First-principles data

hybrid DFT (HSE06) run on wurtzite GaN (P63mc), Sc on Ga's site next to a vacancy of Ga, charge 0, spin 3/2, about Cs symmetry, nucleus: Ga with 4 N at 1.93 to 1.94 Å, 1.94 Å from the atom with the most spin, mean of 2 alike finished: quadrupole coupling eQVzz/h of ⁶⁹Ga = 8.26 MHz, field-gradient asymmetry η = 0.33, net spin on the atom (in its Voronoi cell) = -0.001 electrons, net s spin on the atom (in its PAW sphere) = -0.005 electrons, net p spin on the atom (in its PAW sphere) = -0.009 electrons, net d spin on the atom (in its PAW sphere) = 0.010 electrons
hybrid DFT (HSE06) run on β-Ga2O3, vacancy–In defect pair (V_Ga–In_Ga), charge -1, spin 1, on the Ga site with 4 O at a mean 1.84 Å and the Ga site with 6 O at a mean 2.00 Å, about Cs symmetry, nucleus: Ga with 6 O at 1.92 to 2.10 Å, 8.52 Å from the atom with the most spin, mean of 2 alike finished: quadrupole coupling eQVzz/h of ⁶⁹Ga = 12.4 MHz, field-gradient asymmetry η = 0.17, net spin on the atom (in its Voronoi cell) = -0.006 electrons, net s spin on the atom (in its PAW sphere) = -0.005 electrons, net p spin on the atom (in its PAW sphere) = -0.007 electrons, net d spin on the atom (in its PAW sphere) = 0.002 electrons